Computed values

amorphous In-Ga oxide (In:Ga = 1:5), Ga atom (with a share of the trapped electrons; neighbours O at 1.87, 1.88 and 1.93 Å; nearest metal Ga at 2.41 Å; 3.5 Å from the defect) at interstitial H (charge -1; as a hydroxyl; nearest metals Ga at 2.3 Å, Ga at 2.5 Å, Ga at 2.6 Å, Ga at 2.7 Å and Ga at 2.9 Å) | r2SCAN (remark: such values missed their lab check; a learned potential made the glass; metals trap two of the electrons, and in HSE06 such forms are almost never as stable as charge +1; includes a lasting rearrangement of the glass) | ⁷¹Ga quadrupolar coupling constant C_Q -19.8 MHz | EFG tensor asymmetry 0.65
cubic PtAl2 (platinum dialuminide) (Fm-3m), Co substitutional on Pt | RPBE on r2SCAN geometries (remark: not checked against measurements) | solution energy of Co relative to bulk Co and bulk Pt 1.90 eV
Ru(0001), with a quarter layer of O in hcp hollows (2×2), band of the C-H stretch of CH3 bonded to N (mixed with the antisymmetric C-H stretch of CH3 bonded to N; the 2nd highest in wavenumber of 4 such; 2 modes per cell) at the reacting site after the step Hf(NMe2)4 → Hf(NMe2)3* + NMe2*, simulation cell of 1.0 nm² | r2SCAN+rVV10 (remark: not checked against measurements; the product may have lower forms) | IR band intensity per simulation cell (electric field along the surface normal) 59 km/mol
Si28B6P4O75 model of BPSG with three B and two P for every 14 Si, reaction P-O + HBr → P-Br + H-O of one molecule with one P-O bond, one 1.56 Å bond chosen for a low-energy saddle point, first coordination shell 4 O around the attacked P and 1 B + 1 P around the leaving O, whose bond angle is 110° | rev-vdW-DF2 on r2SCAN+rVV10 geometries (remark: the same calculation in r2SCAN+rVV10 missed its lab check on reaction energies; the glass is a bond-switching model; other bonds change too; includes a lasting rearrangement of the glass) | product-state energy with the free molecule plus empty glass as the zero of energy (negative = more stable) 0.61 eV
orthorhombic Ni2Si (dinickel silicide) (Pnma), sulfur trapped by the nickel vacancy, lowest-energy Ni site, S coordinated by 8 Ni, one Si atom moved from its own sublattice to the Ni sublattice | r2SCAN+rVV10 on rescaled r2SCAN geometries (remark: not checked against measurements; the small cell strains the interstitial, raising its energy; includes the vacancy's move to another kind of site) | interstitial S–vacancy binding energy without zero-point correction (positive = attractive) 2.52 eV | energy released when the vacancy captures an interstitial S atom (positive if exothermic, with r²SCAN zero-point correction) 2.53 eV
hexagonal Pd2Si (palladium silicide) (P-62m), Na interstitial defect | r2SCAN | net Bader charge of sodium 0.76 e | magnetic moment on the Na atom 0 μB | relaxation volume 20.6 Å3 | d_min(Na-Pd) 2.56 Å | d_min(Na-Si) 2.75 Å
e⁻ + BCl2(Me-amd) → Me-amd⁻ + BCl2 DEA reaction of the free molecule, Me-amd: N,N'-dimethylacetamidinato | CCSD(T)//ωB97X-D3(BJ) (remark: not checked against measurements) | thermodynamic threshold energy at 0 K 3.60 eV
Cl atom loss from gaseous MoO2Cl2(thf) upon electron attachment to leave MoO2Cl(thf)⁻ as weakly associated fragments, thf: tetrahydrofuran | PBE0-D3(BJ)//ωB97X-D3(BJ) (remark: not checked against measurements; a ground state's spin is unsure) | thermodynamic threshold energy at 0 K 1.92 eV
CH3N(CH2)CH3 on Al/Ru-terminated RuAl(110) | rev-vdW-DF2 (remark: this method missed its lab check) | formation energy relative to CH4(g), NH3(g) and H2(g) 1.93 eV
complexation equilibrium [Zn(H2O)6]²⁺ + C7H3NO4²⁻ ⇌ [Zn(C7H3NO4)(H2O)4] + 2 H2O in water, ligand, in any protonation state: dipicolinate | r2SCAN-D4/SMD//B3LYP-D4 with no outer waters (remark: the same calculation in ωB97M-V/SMD missed its lab check; the method's mean absolute error on like measurements is 10.1 log units) | decadic logarithm of the complexation constant at 25 °C 16.0
Pb-substituted SnO2 (P42/mnm, 2.08% of the Sn sublattice, dopant concentration 5.7×10²⁰ cm⁻³), neutral dopants in a periodic supercell, undoped r2SCAN lattice parameters, without SOC | LAK on r2SCAN geometries (remark: not checked against measurements) | zone-folding-corrected conduction-band group velocity relative to the undoped band's, at the Fermi level that one electron per dopant would give 0.94 | unfolded conduction-band spectral weight at the Fermi level expected for one electron per dopant 85 % | projection of the conduction band onto Pb atoms at the Fermi energy for one electron per dopant atom 10 % | contribution of the replaced host atom to the conduction band before doping, at the Fermi level for one electron per dopant 1.2 %
zinc-blende GaAs (F-43m), Os on Ga's site, net spin 1 μB at charge 0 and 2 μB at charge -1 | HSE06 (remark: the spin is unsure; from an extrapolated curve; such barriers missed their lab check, and real ones can be far lower) | classical barrier for hole capture at charge state -1 (configuration-coordinate diagram) 1.84 eV
bare Si(100) p(2x2) slab with tilted dimers, one impact of a neutral 35 eV Ar atom, normally incident, offset 0.1 Å from the centre of the widest interatomic gap at the top, straight-line path 2.00 Å from one Si 1.4 Å below the top and 0.10 Å from a second Si 2.7 Å below the top, T_s = 0 K, depth positive into the host from its highest atom, negative above | r2SCAN molecular dynamics (remark: one trajectory, not a mean) | distance between the projectile and the closest atom at time 1 fs 3.79 Å | distance between the projectile and the closest atom at time 6 fs 3.46 Å | distance between the projectile and the closest atom at time 11 fs 3.06 Å | distance between the projectile and the closest atom at time 16.1 fs 2.61 Å | distance between the projectile and the closest atom at time 21.3 fs 2.26 Å | distance between the projectile and the closest atom at time 26.9 fs 1.68 Å
gaseous ScH(NMe2)2, name: bis(dimethylamido)hydridoscandium | ωB97M-V//ωB97X-D3(BJ) | contribution of nitrogen 2p atomic orbitals to the molecular orbital that loses an electron on vertical ionization 70 % | contribution of hydrogen 1s atomic orbitals to the molecular orbital that loses an electron on vertical ionization 18 % | contribution of scandium 3d atomic orbitals to the molecular orbital that loses an electron on vertical ionization 6 % | √⟨r²⟩ of the orbital emptied upon vertical ionization 1.6 Å
ZnSnO3 glass, reaction Zn-O + H2 → Zn-H + H-O of one molecule with one Zn-O bond, at one 2 Å bond between the attacked Zn (bonded to 4 O) and the leaving O (bonded to 1 Zn and 2 Sn, at 102° and 117° to the bond), selected for its low transition state | r2SCAN on r2SCAN+rVV10 geometries (remark: the same calculation in r2SCAN+rVV10 missed its lab check on reaction energies; a learned potential made the glass; other bonds change too; the search is unsure in glasses with a metal; reducing the cations instead may be far more favourable) | product-state energy with the free molecule plus empty glass as the zero of energy (negative = more stable) 0.68 eV
the aqueous equilibrium [V(H2O)6]³⁺ + C2H6O7P2²⁻ ⇌ [V(C2H6O7P2)(H2O)4]⁺ + 2 H2O, ligand, in any protonation state: 1-hydroxyethane-1,1-diphosphonate | ωB97M-V/C-PCM//B3LYP-D4 with no outer waters (remark: the same calculation in ωB97M-V/SMD missed its lab check) | decadic logarithm of the complexation constant at 25 °C 39.9
lone Ag adatom at a square-microfaceted A step on Os(0001) | RPBE (remark: the same calculation in r2SCAN+rVV10 missed its lab check on barriers) | terrace hopping barrier, upper terrace 0.083 eV | hop barrier for an adatom attached at the step's foot, moving along the step 0.296 eV | energy barrier for an adatom at the upper step edge to hop down to the lower terrace 0.110 eV | ΔE_ES for the hopping mechanism, E_TS(descent) − E_TS(terrace) -0.037 eV
w-aluminum nitride, missing Al atom adjacent to a Be substitutional on Al, global-minimum configuration found for each charge state | DD-r2SCAN (remark: the spin is unsure; not checked against measurements) | algebraically smallest eigenvalue of P_ij, the elastic dipole tensor, in the 0 charge state (positive if the crystal expands) 1.4 eV | median of the three elastic dipole tensor eigenvalues for the defect with charge 0 (positive when the crystal tends to expand) 1.5 eV | largest eigenvalue of the defect force-dipole tensor at charge 0 (positive when the defect expands the lattice) 4.7 eV
H2O2(aq) + Al(OH)2(NHAlF2(H2O))(H2O)(aq) → AlF2(OOH)(H2O)(aq) + Al(OH)2(NH2)(H2O)(aq), non-ionized species at 1 mol·L⁻¹ in pure water, solvent not modeled explicitly | PBE0-D3(BJ)/SMD//B3LYP-D4 (remark: checked against only a few measurements) | Δ_rG(25 °C) -2.8 kJ mol⁻¹
pristine monoclinic HfO2(001), surface Hf atom (bonded to 5 O, and to F of the adsorbate; 0.9 Å below the adsorbate-free surface's top heavy atom; Hf-O 2.01 to 2.19 Å, Hf-adsorbate F 2.12 Å) beside reacted hexafluorobutadiene (split into C4F4 (on Hf and O) and 2 × F (on Hf)), adsorbed at a surface density of 0.95 × 10¹⁴ per cm² | r2SCAN ΔSCF on r2SCAN+rVV10 geometries (remark: its lab check passed, but had no case like this; the surface is metastable, as it has a lower form; its calibration, in a metal, may not carry over; other products may be lower; less sure for a transition metal in a compound) | Hf 4f7/2 core-level binding energy (CLBE, from the surface's pre-adsorption vacuum level, aligned to one measured peak) 21.80 eV
an N vacancy near the interface of Si3N4 on GaN(1-100), 6.3 Å into the GaN from interface 2, at a site bonded to 4 Ga | HSE06 (remark: one site in one model; shallow levels aren't counted) | most stable defect charge state with the Fermi energy at the valence-band maximum of GaN 1 e | stable defect charge state at E_F = E_C of GaN -1 e
tetragonal ZrSiO4 (zirconium silicate) (I41/amd), La substitutional on Zr adjacent to a F substitutional on O, charge -1, spin 1/2, about Cs symmetry, nucleus: O with 1 Si at 1.60 Å and 2 Zr at 2.14 to 2.21 Å, 2.14 Å from the atom with the most spin | HSE06 (remark: this charge is never the stable one) | smallest-magnitude principal value of the ¹⁷O hyperfine tensor 1.87 MHz | ¹⁷O A-tensor eigenvalue of intermediate magnitude 8.90 MHz | largest-magnitude principal value of the ¹⁷O hyperfine tensor 9.25 MHz | core-polarization contribution to the ¹⁷O isotropic hyperfine coupling constant 0.98 MHz
bare Rh(111), ordered monolayer of the amine C10H6F17N (R-NH2 → RNH2*, R = 1H,1H,2H,2H-perfluorodecyl) | optB88-vdW on rev-vdW-DF2 geometries (remark: this kind of calculation missed its lab check) | packing density with the lowest energy per molecule among 2.3, 2.68 and 3.22 2.68 molecules/nm²
gas-phase dissociation In(OH)(Me-amd)2⁻ (rearranged) → In(Me-amd)2⁻ + OH, Me-amd: N,N'-dimethylacetamidinato | ωB97M-V//ωB97X-D3(BJ) (remark: not checked against measurements) | 0 K dissociation energy 2.61 eV